Calculated properties

Task: estimate the r²SCAN on HSE06 geometries result for Ni on La's site in hexagonal La2O3 in P-3m1 (charge +1, spin 2, about Cs symmetry) (remark: a lower, rearranged state exists).
Answer: net spin on all the La atoms 0.02 electrons, net spin on all the Ni atoms 1.97 electrons and net spin on all the O atoms 2.02 electrons

Task: estimate the PBEsol on HSE06 geometries result for nitrogen substituting for oxygen complexed with lanthanum substituting for zirconium (N_O–La_Zr) in monoclinic ZrO₂ (q = +3, S = 1/2, 3-fold coordinated O site with a mean Zr–O distance of 2.09 Å, approximate C1 symmetry).
Answer: net spin on all the La atoms 0.00 electrons, net spin on all the N atoms 0.59 electrons, net spin on all the O atoms 0.37 electrons and net spin on all the Zr atoms 0.04 electrons